Computed values

| Formula | Space group | Method | Computed electronic band gap [eV] | measured |
|---|---|---|---|---|
| Cd2SeS | P3m1 | HSE06 | 1.69 | - |
| Zn2SiO4 | R-3 | HSE06 | 4.78 | band gap = 5.4 eV (willemite) |